gaseous ZrCpBr2, name: dibromo(cyclopentadienyl)zirconium; ωB97M-V//ωB97X-D3(BJ) (remark: a ground state's spin is unsure); contribution of zirconium 4d atomic orbitals to the molecular orbital holding the excess electron in the relaxed anion: 71 %; contribution of carbon 2p atomic orbitals to the molecular orbital holding the excess electron in the relaxed anion: 14 %; contribution of bromine 4p atomic orbitals to the molecular orbital holding the excess electron in the relaxed anion: 9 %; contribution from outside the free atoms' occupied shells to the extra electron's orbital in the optimised anion: 5 %; RMS orbital radius of the additional electron in the relaxed negative ion: 1.8 Å
gaseous Zr(SMe)4, name: tetrakis(methanethiolato)zirconium; ωB97M-V//ωB97X-D3(BJ); contribution of zirconium 4d atomic orbitals to the molecular orbital holding the excess electron in the relaxed anion: 80 %; contribution of sulfur 3p atomic orbitals to the molecular orbital holding the excess electron in the relaxed anion: 4 %; contribution from outside the free atoms' occupied shells to the extra electron's orbital in the optimised anion: 6 %; RMS orbital radius of the additional electron in the relaxed negative ion: 1.9 Å
gaseous ZrH2F2, name: difluorodihydridozirconium; ωB97M-V//ωB97X-D3(BJ); contribution of zirconium 4d atomic orbitals to the molecular orbital holding the excess electron in the relaxed anion: 85 %; contribution of zirconium 5s atomic orbitals to the molecular orbital holding the excess electron in the relaxed anion: 5 %; contribution from outside the free atoms' occupied shells to the extra electron's orbital in the optimised anion: 6 %; RMS orbital radius of the additional electron in the relaxed negative ion: 1.6 Å
gaseous ZrCl2(OH)2, name: dichlorodihydroxozirconium; ωB97M-V//ωB97X-D3(BJ); contribution of zirconium 4d atomic orbitals to the molecular orbital holding the excess electron in the relaxed anion: 65 %; contribution of zirconium 5s atomic orbitals to the molecular orbital holding the excess electron in the relaxed anion: 21 %; contribution of chlorine 3p atomic orbitals to the molecular orbital holding the excess electron in the relaxed anion: 6 %; contribution from outside the free atoms' occupied shells to the extra electron's orbital in the optimised anion: 5 %; RMS orbital radius of the additional electron in the relaxed negative ion: 1.7 Å
gaseous ZrCp(NMe2)2, name: (cyclopentadienyl)bis(dimethylamido)zirconium; ωB97M-V//ωB97X-D3(BJ) (remark: a ground state's spin is unsure; more diffuse functions might bind the anion more; the ion is at best metastable); contribution of zirconium 4d atomic orbitals to the molecular orbital holding the excess electron in the relaxed anion: 61 %; contribution of zirconium 5s atomic orbitals to the molecular orbital holding the excess electron in the relaxed anion: 20 %; contribution of carbon 2p atomic orbitals to the molecular orbital holding the excess electron in the relaxed anion: 12 %; contribution from outside the free atoms' occupied shells to the extra electron's orbital in the optimised anion: 5 %; RMS orbital radius of the additional electron in the relaxed negative ion: 2.3 Å
gaseous ZrF2(OH)2, name: difluorodihydroxozirconium; ωB97M-V//ωB97X-D3(BJ) (remark: the ion is at best metastable); contribution of zirconium 4d atomic orbitals to the molecular orbital holding the excess electron in the relaxed anion: 51 %; contribution of zirconium 5s atomic orbitals to the molecular orbital holding the excess electron in the relaxed anion: 34 %; contribution from outside the free atoms' occupied shells to the extra electron's orbital in the optimised anion: 9 %; RMS orbital radius of the additional electron in the relaxed negative ion: 2.0 Å
gaseous ZrF3(NMe2), name: (dimethylamido)trifluorozirconium; ωB97M-V//ωB97X-D3(BJ); contribution of zirconium 4d atomic orbitals to the molecular orbital holding the excess electron in the relaxed anion: 57 %; contribution of zirconium 5s atomic orbitals to the molecular orbital holding the excess electron in the relaxed anion: 32 %; contribution from outside the free atoms' occupied shells to the extra electron's orbital in the optimised anion: 4 %; RMS orbital radius of the additional electron in the relaxed negative ion: 1.9 Å
gaseous ZrF4, name: zirconium tetrafluoride; ωB97M-V//ωB97X-D3(BJ); contribution of zirconium 4d atomic orbitals to the molecular orbital holding the excess electron in the relaxed anion: 58 %; contribution of zirconium 5s atomic orbitals to the molecular orbital holding the excess electron in the relaxed anion: 33 %; contribution of fluorine 2p atomic orbitals to the molecular orbital holding the excess electron in the relaxed anion: 6 %; RMS orbital radius of the additional electron in the relaxed negative ion: 1.8 Å
gaseous Zr(OEt)3, name: triethoxozirconium; ωB97M-V//ωB97X-D3(BJ); contribution of zirconium 4d atomic orbitals to the molecular orbital holding the excess electron in the relaxed anion: 48 %; contribution of zirconium 5s atomic orbitals to the molecular orbital holding the excess electron in the relaxed anion: 44 %; contribution from outside the free atoms' occupied shells to the extra electron's orbital in the optimised anion: 6 %; RMS orbital radius of the additional electron in the relaxed negative ion: 2.5 Å
gaseous Zr(NH2)3(NMe2), name: triamido(dimethylamido)zirconium; ωB97M-V//ωB97X-D3(BJ) (remark: more diffuse functions might bind the anion more; the ion is at best metastable); contribution of zirconium 4d atomic orbitals to the molecular orbital holding the excess electron in the relaxed anion: 55 %; contribution of zirconium 5s atomic orbitals to the molecular orbital holding the excess electron in the relaxed anion: 22 %; contribution of hydrogen 1s atomic orbitals to the molecular orbital holding the excess electron in the relaxed anion: 5 %; contribution from outside the free atoms' occupied shells to the extra electron's orbital in the optimised anion: 14 %; RMS orbital radius of the additional electron in the relaxed negative ion: 2.7 Å
gaseous Zr(SiCl3)Cl3, name: trichloro(trichlorosilyl)zirconium; ωB97M-V//ωB97X-D3(BJ); contribution of zirconium 4d atomic orbitals to the molecular orbital holding the excess electron in the relaxed anion: 73 %; contribution of chlorine 3p atomic orbitals to the molecular orbital holding the excess electron in the relaxed anion: 14 %; contribution from outside the free atoms' occupied shells to the extra electron's orbital in the optimised anion: 8 %; RMS orbital radius of the additional electron in the relaxed negative ion: 1.7 Å
gaseous ZrH3(SH), name: trihydrido(sulfanyl)zirconium; ωB97M-V//ωB97X-D3(BJ); contribution of zirconium 4d atomic orbitals to the molecular orbital holding the excess electron in the relaxed anion: 92 %; contribution from outside the free atoms' occupied shells to the extra electron's orbital in the optimised anion: 4 %; RMS orbital radius of the additional electron in the relaxed negative ion: 1.6 Å
gaseous ZrF2(NMe2)2, name: bis(dimethylamido)difluorozirconium; ωB97M-V//ωB97X-D3(BJ) (remark: the ion is at best metastable); contribution of zirconium 4d atomic orbitals to the molecular orbital holding the excess electron in the relaxed anion: 53 %; contribution of zirconium 5s atomic orbitals to the molecular orbital holding the excess electron in the relaxed anion: 32 %; contribution of nitrogen 2p atomic orbitals to the molecular orbital holding the excess electron in the relaxed anion: 7 %; contribution from outside the free atoms' occupied shells to the extra electron's orbital in the optimised anion: 6 %; RMS orbital radius of the additional electron in the relaxed negative ion: 2.0 Å
gaseous ZrFCl2, name: dichlorofluorozirconium; ωB97M-V//ωB97X-D3(BJ) (remark: a ground state's spin is unsure); contribution of zirconium 4d atomic orbitals to the molecular orbital holding the excess electron in the relaxed anion: 58 %; contribution of zirconium 5s atomic orbitals to the molecular orbital holding the excess electron in the relaxed anion: 38 %; RMS orbital radius of the additional electron in the relaxed negative ion: 1.9 Å
gaseous Zr(OiPr), name: isopropoxozirconium; ωB97M-V//ωB97X-D3(BJ); contribution of zirconium 4d atomic orbitals to the molecular orbital holding the excess electron in the relaxed anion: 96 %; contribution from outside the free atoms' occupied shells to the extra electron's orbital in the optimised anion: 4 %; RMS orbital radius of the additional electron in the relaxed negative ion: 1.6 Å